Simulation summary

1. (100) ScF3 at the fivefold site, reaction Sc(CH3CN)* + 3 F* → Sc vacancy + ScF3(CH3CN)(g) at a top Sc atom (originally bonded to 5 F), 1.62 nm² cell: r²SCAN+rVV10 (remark: not checked against measurements; includes a rearrangement of the surface; the vacancy's form may be peculiar to r2SCAN+rVV10) desorption energy of the volatile etch product 5.66 eV
2. Ga-Zn-O in the amorphous phase (Ga:Zn at. ratio 5:1), O atom (bonded to 3 Ga; 3.02 Å from the defect) at interstitial H (charge -1; as a hydroxyl; nearest metals Ga at 2.4 Å, Ga at 2.6 Å, Zn at 2.7 Å, Ga at 3.0 Å and Ga at 3.2 Å): LAK on r²SCAN geometries (remark: such values missed their lab check; a learned potential made the glass; metals trap two of the electrons; includes a lasting rearrangement of the glass) electric quadrupole coupling constant C_Q of the O-17 nucleus 3.30 MHz